{"compound": "Ni₂O(SO₄)", "space_group": "C2/m, No. 12", "method": "r2SCAN+U", "electron density-of-states effective mass [m0]": 14, "conduction band effective density of states Nc at 300 K [cm^-3]": 1.2e+21, "gap to the next-higher conduction band in the same spin channel [eV]": 0.01, "hole effective mass [m0]": 2.4, "hole density-of-states effective mass [m0]": 3.2, "300 K effective density of valence-band states NV [cm^-3]": 1.5e+20}
{"compound": "NiFe₂I₆Br₂", "space_group": "P3̄, No. 147", "method": "r2SCAN+U+rVV10", "electron density-of-states effective mass [m0]": 4.5, "conduction band effective density of states Nc at 300 K [cm^-3]": 2.4e+20, "gap to the next-higher conduction band in the same spin channel [eV]": 0.02, "exchange splitting between the conduction band minima of the two spin channels [eV]": 0.48, "hole effective mass [m0]": 1.4, "hole density-of-states effective mass [m0]": 2.1}
{"compound": "CsTiSbO₄", "space_group": "P2₁/m, No. 11", "method": "r2SCAN+rVV10", "electron density-of-states effective mass [m0]": 6.1, "conduction band effective density of states Nc at 300 K [cm^-3]": 3.7e+20, "energy offset of the second conduction band from the first [eV]": 0.23, "hole effective mass [m0]": 2.1, "hole density-of-states effective mass [m0]": 2.4, "300 K effective density of valence-band states NV [cm^-3]": 9.6e+19}
{"compound": "CaMnF4", "space_group": "P4/nbm", "method": "r2SCAN+U", "electron density-of-states effective mass [m0]": 0.55, "conduction band effective density of states Nc at 300 K [cm^-3]": 1e+19, "gap to the next-higher conduction band in the same spin channel [eV]": 1.01, "hole effective mass [m0]": 12, "hole density-of-states effective mass [m0]": 15, "300 K effective density of valence-band states NV [cm^-3]": 1.5e+21}
{"compound": "CdInIO₆", "space_group": "P3̄1c, No. 163", "method": "r2SCAN meta-GGA", "electron density-of-states effective mass [m0]": 0.29, "conduction band effective density of states Nc at 300 K [cm^-3]": 3.8e+18, "energy offset of the second conduction band from the first [eV]": 1.74, "hole effective mass [m0]": 3.5, "hole density-of-states effective mass [m0]": 7.4, "300 K effective density of valence-band states NV [cm^-3]": 5e+20}
{"compound": "Cs2PbNiCl6", "space_group": "Fm-3m", "method": "r2SCAN+U+rVV10", "electron density-of-states effective mass [m0]": 9.2, "conduction band effective density of states Nc at 300 K [cm^-3]": 7.1e+20, "gap to the next-higher conduction band in the same spin channel [eV]": 0.00, "hole effective mass [m0]": 0.92, "hole density-of-states effective mass [m0]": 1.8, "300 K effective density of valence-band states NV [cm^-3]": 6.2e+19}
{"compound": "Ba4TiP4", "space_group": "P42/nmc", "method": "r2SCAN+rVV10", "electron density-of-states effective mass [m0]": 0.99, "conduction band effective density of states Nc at 300 K [cm^-3]": 2.5e+19, "energy offset of the second conduction band from the first [eV]": 0.14, "hole effective mass [m0]": 0.83, "hole density-of-states effective mass [m0]": 1.9, "300 K effective density of valence-band states NV [cm^-3]": 6.4e+19}
{"compound": "KTlF₃", "space_group": "P1̄, No. 2", "method": "r2SCAN meta-GGA", "electron density-of-states effective mass [m0]": 0.93, "conduction band effective density of states Nc at 300 K [cm^-3]": 2.3e+19, "energy offset of the second conduction band from the first [eV]": 2.92, "hole effective mass [m0]": 1.7, "hole density-of-states effective mass [m0]": 4.8, "300 K effective density of valence-band states NV [cm^-3]": 2.7e+20}
{"compound": "DyHI₂", "space_group": "R3m, No. 160", "method": "r2SCAN+rVV10", "electron density-of-states effective mass [m0]": 3.8, "conduction band effective density of states Nc at 300 K [cm^-3]": 1.9e+20, "energy offset of the second conduction band from the first [eV]": 0.59, "hole effective mass [m0]": 1.1, "hole density-of-states effective mass [m0]": 1.8, "300 K effective density of valence-band states NV [cm^-3]": 6e+19}
{"compound": "LiPuClF₄", "space_group": "C2/m, No. 12", "method": "r2SCAN meta-GGA", "electron density-of-states effective mass [m0]": 26, "conduction band effective density of states Nc at 300 K [cm^-3]": 3.4e+21, "gap to the next-higher conduction band in the same spin channel [eV]": 0.05, "hole effective mass [m0]": 13, "hole density-of-states effective mass [m0]": 16, "300 K effective density of valence-band states NV [cm^-3]": 1.5e+21}
{"compound": "(N₂H₅)₂(C₂N₈)", "space_group": "P1̄, No. 2", "method": "r2SCAN+rVV10", "electron density-of-states effective mass [m0]": 6.0, "conduction band effective density of states Nc at 300 K [cm^-3]": 3.7e+20, "energy offset of the second conduction band from the first [eV]": 0.28, "hole effective mass [m0]": 2.8, "hole density-of-states effective mass [m0]": 5.5, "300 K effective density of valence-band states NV [cm^-3]": 3.2e+20}
{"compound": "C₆H₆N₂O", "space_group": "P2₁/c, No. 14", "method": "r2SCAN+rVV10", "electron density-of-states effective mass [m0]": 3.9, "conduction band effective density of states Nc at 300 K [cm^-3]": 1.9e+20, "energy offset of the second conduction band from the first [eV]": 0.00, "hole effective mass [m0]": 7.2, "hole density-of-states effective mass [m0]": 7.1, "300 K effective density of valence-band states NV [cm^-3]": 4.8e+20}
{"compound": "YVF₇", "space_group": "P2₁/c, No. 14", "method": "r2SCAN+U", "electron density-of-states effective mass [m0]": 22, "conduction band effective density of states Nc at 300 K [cm^-3]": 2.5e+21, "gap to the next-higher conduction band in the same spin channel [eV]": 0.00, "exchange splitting between the conduction band minima of the two spin channels [eV]": 0.76, "hole effective mass [m0]": 8.7, "hole density-of-states effective mass [m0]": 9.4}
{"compound": "Sr₄P₂Te", "space_group": "Fd3̄m, No. 227", "method": "r2SCAN+rVV10", "electron density-of-states effective mass [m0]": 0.47, "conduction band effective density of states Nc at 300 K [cm^-3]": 8e+18, "energy offset of the second conduction band from the first [eV]": 0.76, "hole effective mass [m0]": 3.6, "hole density-of-states effective mass [m0]": 9.5, "300 K effective density of valence-band states NV [cm^-3]": 7.3e+20}
{"compound": "LaAgOTe", "space_group": "P4/nmm, No. 129", "method": "r2SCAN meta-GGA", "electron density-of-states effective mass [m0]": 4.5, "conduction band effective density of states Nc at 300 K [cm^-3]": 2.4e+20, "energy offset of the second conduction band from the first [eV]": 0.00, "hole effective mass [m0]": 0.51, "hole density-of-states effective mass [m0]": 1.6, "300 K effective density of valence-band states NV [cm^-3]": 5.2e+19}
{"compound": "RbLaSiTe₄", "space_group": "P2₁/m, No. 11", "method": "r2SCAN+rVV10", "electron density-of-states effective mass [m0]": 0.65, "conduction band effective density of states Nc at 300 K [cm^-3]": 1.3e+19, "energy offset of the second conduction band from the first [eV]": 0.32, "hole effective mass [m0]": 0.53, "hole density-of-states effective mass [m0]": 0.95, "300 K effective density of valence-band states NV [cm^-3]": 2.3e+19}
{"compound": "Mg₂AlVO₆", "space_group": "R3, No. 146", "method": "r2SCAN meta-GGA", "electron density-of-states effective mass [m0]": 16, "conduction band effective density of states Nc at 300 K [cm^-3]": 1.7e+21, "energy offset of the second conduction band from the first [eV]": 0.06, "hole effective mass [m0]": 2.4, "hole density-of-states effective mass [m0]": 3.5, "300 K effective density of valence-band states NV [cm^-3]": 1.6e+20}
{"compound": "Zn₂SnS₄", "space_group": "P4̄2m, No. 111", "method": "r2SCAN meta-GGA", "electron density-of-states effective mass [m0]": 0.25, "conduction band effective density of states Nc at 300 K [cm^-3]": 3.2e+18, "energy offset of the second conduction band from the first [eV]": 1.62, "hole effective mass [m0]": 0.96, "hole density-of-states effective mass [m0]": 1.2, "300 K effective density of valence-band states NV [cm^-3]": 3.1e+19}
{"compound": "Li₂Sb(CO₃)(PO₄)", "space_group": "P2₁/m, No. 11", "method": "r2SCAN meta-GGA", "electron density-of-states effective mass [m0]": 5.2, "conduction band effective density of states Nc at 300 K [cm^-3]": 3e+20, "energy offset of the second conduction band from the first [eV]": 0.00, "hole effective mass [m0]": 1.3, "hole density-of-states effective mass [m0]": 4.1, "300 K effective density of valence-band states NV [cm^-3]": 2.1e+20}
{"compound": "BaU2O7", "space_group": "I41/amd", "method": "r2SCAN meta-GGA", "electron density-of-states effective mass [m0]": 24, "conduction band effective density of states Nc at 300 K [cm^-3]": 2.9e+21, "energy offset of the second conduction band from the first [eV]": 0.00, "hole effective mass [m0]": 6.6, "hole density-of-states effective mass [m0]": 11, "300 K effective density of valence-band states NV [cm^-3]": 9.2e+20}
{"compound": "CsBiGeCl₆", "space_group": "P312, No. 149", "method": "r2SCAN+rVV10", "electron density-of-states effective mass [m0]": 1.0, "conduction band effective density of states Nc at 300 K [cm^-3]": 2.5e+19, "energy offset of the second conduction band from the first [eV]": 0.54, "hole effective mass [m0]": 29, "hole density-of-states effective mass [m0]": 23, "300 K effective density of valence-band states NV [cm^-3]": 2.7e+21}
{"compound": "RbK₂Ag₃P₂", "space_group": "R3̄m, No. 166", "method": "r2SCAN+rVV10", "electron density-of-states effective mass [m0]": 0.35, "conduction band effective density of states Nc at 300 K [cm^-3]": 5.3e+18, "energy offset of the second conduction band from the first [eV]": 0.80, "hole effective mass [m0]": 0.71, "hole density-of-states effective mass [m0]": 1.3, "300 K effective density of valence-band states NV [cm^-3]": 3.6e+19}
{"compound": "aluminium vanadate", "space_group": "C2/m, No. 12", "method": "r2SCAN meta-GGA", "electron density-of-states effective mass [m0]": 15, "conduction band effective density of states Nc at 300 K [cm^-3]": 1.4e+21, "energy offset of the second conduction band from the first [eV]": 0.09, "hole effective mass [m0]": 3.8, "hole density-of-states effective mass [m0]": 8.8, "300 K effective density of valence-band states NV [cm^-3]": 6.6e+20}
{"compound": "KNa2SbF6", "space_group": "R3", "method": "r2SCAN meta-GGA", "electron density-of-states effective mass [m0]": 1.1, "conduction band effective density of states Nc at 300 K [cm^-3]": 3e+19, "energy offset of the second conduction band from the first [eV]": 1.04, "hole effective mass [m0]": 7.9, "hole density-of-states effective mass [m0]": 20, "300 K effective density of valence-band states NV [cm^-3]": 2.2e+21}
{"compound": "Ca₆Au₂N₃Cl", "space_group": "P3̄m1, No. 164", "method": "r2SCAN meta-GGA", "electron density-of-states effective mass [m0]": 1.0, "conduction band effective density of states Nc at 300 K [cm^-3]": 2.5e+19, "energy offset of the second conduction band from the first [eV]": 0.20, "hole effective mass [m0]": 7.1, "hole density-of-states effective mass [m0]": 23, "300 K effective density of valence-band states NV [cm^-3]": 2.8e+21}
{"compound": "KNa3Au2Sb2", "space_group": "Pm", "method": "r2SCAN+rVV10", "electron density-of-states effective mass [m0]": 0.34, "conduction band effective density of states Nc at 300 K [cm^-3]": 4.9e+18, "energy offset of the second conduction band from the first [eV]": 0.60, "hole effective mass [m0]": 0.79, "hole density-of-states effective mass [m0]": 0.88, "300 K effective density of valence-band states NV [cm^-3]": 2.1e+19}
{"compound": "CaScF₅", "space_group": "Immm, No. 71", "method": "r2SCAN meta-GGA", "electron density-of-states effective mass [m0]": 12, "conduction band effective density of states Nc at 300 K [cm^-3]": 1.1e+21, "energy offset of the second conduction band from the first [eV]": 0.16, "hole effective mass [m0]": 6.4, "hole density-of-states effective mass [m0]": 6.7, "300 K effective density of valence-band states NV [cm^-3]": 4.3e+20}
{"compound": "Ba₂Co(PO₄)₂", "space_group": "P2₁/c, No. 14", "method": "r2SCAN+U", "electron density-of-states effective mass [m0]": 21, "conduction band effective density of states Nc at 300 K [cm^-3]": 2.5e+21, "gap to the next-higher conduction band in the same spin channel [eV]": 0.00, "hole density-of-states effective mass [m0]": 15, "300 K effective density of valence-band states NV [cm^-3]": 1.5e+21, "E(VB) − E(VB−1) in the spin channel of the valence-band maximum [eV]": 0.00}
{"compound": "FrYS₂", "space_group": "R3̄m, No. 166", "method": "r2SCAN+rVV10", "electron density-of-states effective mass [m0]": 1.1, "conduction band effective density of states Nc at 300 K [cm^-3]": 3.1e+19, "energy offset of the second conduction band from the first [eV]": 1.92, "hole effective mass [m0]": 1.3, "hole density-of-states effective mass [m0]": 2.2, "300 K effective density of valence-band states NV [cm^-3]": 8.1e+19}
{"compound": "Ba₈Mn₈O₂₃", "space_group": "Amm2, No. 38", "method": "r2SCAN+U", "electron density-of-states effective mass [m0]": 15, "conduction band effective density of states Nc at 300 K [cm^-3]": 1.4e+21, "gap to the next-higher conduction band in the same spin channel [eV]": 0.00, "hole effective mass [m0]": 19, "hole density-of-states effective mass [m0]": 9.5, "300 K effective density of valence-band states NV [cm^-3]": 7.4e+20}
{"compound": "Ce₂P₃N₇", "space_group": "C2/c, No. 15", "method": "r2SCAN meta-GGA", "electron density-of-states effective mass [m0]": 11, "conduction band effective density of states Nc at 300 K [cm^-3]": 8.9e+20, "gap to the next-higher conduction band in the same spin channel [eV]": 0.00, "exchange splitting between the conduction band minima of the two spin channels [eV]": 0.39, "hole effective mass [m0]": 17, "hole density-of-states effective mass [m0]": 7.5}
{"compound": "K₄U₃MoO₁₂", "space_group": "I4/mmm, No. 139", "method": "r2SCAN+U", "electron density-of-states effective mass [m0]": 19, "conduction band effective density of states Nc at 300 K [cm^-3]": 2e+21, "gap to the next-higher conduction band in the same spin channel [eV]": 0.00, "exchange splitting between the conduction band minima of the two spin channels [eV]": 0.02, "hole effective mass [m0]": 42, "hole density-of-states effective mass [m0]": 18}